Fe6IrPtAl8 (space group I4/mmm, no. 139)
functional: GGA-PBEsol
electronic density of states near the Fermi level (within about 0.4 eV): 0.839 states/eV per atom
spin polarisation near the Fermi level: -47.10 %
largest atomic spin magnetic moment: 0.733 μB
element-resolved orbital moment for the most magnetic element: 0.031 μB